{"compound": "orthorhombic Ag2Au8Si", "space_group": "Imm2, no. 44", "method": "r2SCAN", "absorptive part ε_2 of the interband dielectric function averaged from 800 to 2500 nm": 67}
{"compound": "cubic BaPbO3", "space_group": "Pm-3m, no. 221", "method": "r2SCAN", "absorptive part ε_2 of the interband dielectric function averaged from 800 to 2500 nm": 2.0}
{"compound": "hexagonal Ta4AlC2P", "space_group": "P-6m2, no. 187", "method": "r2SCAN", "absorptive part ε_2 of the interband dielectric function averaged from 800 to 2500 nm": 29}
{"compound": "trigonal W2Al", "space_group": "P-3m1, no. 164", "method": "r2SCAN", "absorptive part ε_2 of the interband dielectric function averaged from 800 to 2500 nm": 17}
{"compound": "tetragonal La2RuIr3As4", "space_group": "P-4m2, no. 115", "method": "r2SCAN", "absorptive part ε_2 of the interband dielectric function averaged from 800 to 2500 nm": 23}
{"compound": "Zr6SnSb", "space_group": "Amm2", "method": "r2SCAN", "absorptive part ε_2 of the interband dielectric function averaged from 800 to 2500 nm": 41}
{"compound": "trigonal Ca3Ag2Sn", "space_group": "P-3m1, no. 164", "method": "r2SCAN", "absorptive part ε_2 of the interband dielectric function averaged from 800 to 2500 nm": 39}
{"compound": "hexagonal ZrCoAl", "space_group": "P-62m, no. 189", "method": "r2SCAN", "absorptive part ε_2 of the interband dielectric function averaged from 800 to 2500 nm": 26}